SbBr3 [R-3, #148], free-standing 2D crystal, 4-layer stack by r²SCAN+D4 -> ionization potential (IP) 6.9 eV
CsKHCl [P4mm, #99], neutral V_Cs, 32-site supercell, all Δμ = 0 relative to the elemental phases by PBEsol -> formation energy E_f 2.9 eV
MgZnSnO4 [Imma, #74] by rigid-ion Morse (force field) -> volume per atom 11 A^3/atom
CoMoGe2 [P21, #4], (100) facet, slab thickness = 9.6 Å by PBE -> electron work function 4.6 eV